Simulation summary

PBEsol predicts that the (100) surface of AgZnPO4 (space group I-4) (10.2 Å film) has an ionization potential (IP) of 6.93 eV.
r²SCAN+D4 predicts that a 2D sheet of arsenic dioxide (AsO₂) (space group Pnma, No. 62) (1-layer slab) has an ionization potential (IP) of 9.02 eV.
PBEsol gives a (001)-oriented slab of Pb₃S₂Br₂ (ca. 8 Å thick, in the ordered crystal's own setting, outermost Br sites occupied by I) an ionization potential (IP) of 5.36 eV.
EV93 predicts that a (100)-oriented slab of Ba₂CdB₂O₆ (approximately 8 Å thick, with Sr on the outermost Ba sites) has an ionization potential (IP) of 4.22 eV.
HSEsol predicts that a (112̄0)-oriented surface of ordered AlP₀.₅Sb₀.₅ (space group R3m, No. 160) (d_slab = 6.2 Å) has an ionization potential (IP) of 5.50 eV.
PBEsol predicts that a (100)-oriented surface of GaAlAsSb (space group Pmm2, No. 25) (d_slab = 10.5 Å) has an ionization potential (IP) of 4.69 eV.
PBEsol gives a (112̄0)-oriented surface of GaBP₂ (space group P3m1, No. 156) (d_slab = 7.0 Å) an ionization potential (IP) of 5.34 eV.
mTASK gives a (110)-oriented surface of magnesium sulfate (MgSO₄) (space group I4₁/amd, No. 141) (d_slab = 9.3 Å) an ionization potential (IP) of 8.30 eV.